amorphous HfO2 with 6.7 OH per nm², reaction ZnEt2 → ZnEt* + Et* (ZnEt2 = diethylzinc), 1.19 nm² cell, gas at 10 Pa | transition-state theory on HSE06-D3(BJ)//r2SCAN+rVV10 (remark: r2SCAN+rVV10 missed its lab check on sticking probabilities; one patch of a glass that a learned potential made; with estimated vibrations) | log10 of the rate constant of the reaction from the adsorbed state in s⁻¹ (250 °C): 6.9
clean Cu(110) surface, reaction Ru(tmm)(CO)3 → Ru(CO)3* + tmm* (Ru(tmm)(CO)3 = tricarbonyl(trimethylenemethane)ruthenium) at a full inhibitor layer of aniline (bound by aniline → C6H6N* + ½ H2; 3.7 per nm²), 1.08 nm² supercell, gas pressure 10 Pa | transition-state theory on rev-vdW-DF2//r2SCAN+rVV10 (remark: not checked against measurements; a surface atom is drawn up, over an unknown barrier; from a constrained structure, not a true saddle; with estimated vibrations) | log10 of the rate constant of the reaction from the adsorbed state in s⁻¹ (250 °C): -28.9
amorphous SiO2 with 4.1 OH per 100 Å² of surface, reaction O-[C3H9Si]* + Y(MeCp)3 → O-Y(MeCp)2* + [C3H9Si]MeCp (Y(MeCp)3 = tris(methylcyclopentadienyl)yttrium) at a full inhibitor layer of (dimethylamino)trimethylsilane (bound by SiMe3(NMe2) + H* → SiC3H9* + C2H7N; 2.8 per nm²), less one molecule per cell,, 1.45 nm² supercell, gas pressure 10 Pa | transition-state theory on rev-vdW-DF2//r2SCAN+rVV10 (remark: not checked against measurements; a higher saddle may lie on the way; from a constrained structure, not a true saddle; one patch of a glass that a learned potential made; the slab has a lower form; with estimated vibrations) | log10 of the rate constant of the reaction from the adsorbed state in s⁻¹ (250 °C): -20.9
bare W(110), reaction [C6H6N]* + HfCp2Cl2 → Cl* + [C6H6N]Hf(C5H5)2Cl* (HfCp2Cl2 = dichlorobis(cyclopentadienyl)hafnium) at a full inhibitor layer of aniline (bound by aniline → C6H6N* + ½ H2; 2.7 per nm²), 1.48 nm² cell, gas at 10 Pa | transition-state theory on optB88-vdW//r2SCAN+rVV10 (remark: not checked against measurements; an unconfirmed saddle; with estimated vibrations) | log10 of the rate constant of the reaction from the adsorbed state in s⁻¹ (250 °C): 0.0